Simulation summary

Crystal	Case	Functional	Remark	Result
Si₀.₅Ge₀.₅(100)-(2×1) with its dimer atoms each bearing one H	etch step (*Ge)(*GeH)(*Si)SiH + HF(g) → (*Ge)(*GeH)(*Si)SiF + H2(g) (HF replacing H), 1.22 nm² cell, Si site starting with bonds of 1.49 Å to H, 2.36 Å to another Si, and 2.40 and 2.45 Å to Ge	ωB97M-V//r²SCAN+rVV10 with a CCSD(T) cluster correction	not checked against measurements; one random arrangement of the alloy	reactant adsorption energy before reaction (negative means binding) -0.19 eV; reaction energy at infinite separation of both reactants and products -0.93 eV; energy change from the separated reactants to the products as adsorbed, desorption not included -0.99 eV; desorption energy (E_des) of the gas-phase product 0.06 eV
α-cristobalite SiO₂(101) terminated by 4.9 non-geminal single silanol groups per nm²	reaction O-WF5* + H2O2 → O-WF4(OOH)* + HF (co-reactant's ligand exchange; following O-H* + WF6 → O-WF5* + HF; the grafted W is bonded to one O of the surface), surface cell area 1.63 nm²	ωB97M-V//r²SCAN+rVV10	not checked against measurements	reactant adsorption energy (negative if bound) -0.68 eV; E_rxn (separated products vs. separated reactants) 0.41 eV; reaction energy ΔE, separated reactants → separated products, at the most favorable site found 0.08 eV; E_rxn with the gaseous product still adsorbed, relative to the separated reactants 0.30 eV; E_des of the gaseous product 0.12 eV
Si(100)-(2×1), with one H on each dimer atom	etch step (*Ge)(*Si)(*SiH)SiF + HF(g) → (*Si)(*SiH)SiF2 + *GeH (HF breaking the Si-Ge back bond; Ge in place of one of the site's Si neighbours), 1.18 nm² cell	ωB97M-V//r²SCAN+rVV10	not checked against measurements	reactant adsorption energy before reaction (negative means binding) -0.37 eV; reaction energy ΔEr from the isolated reactants to the product -0.70 eV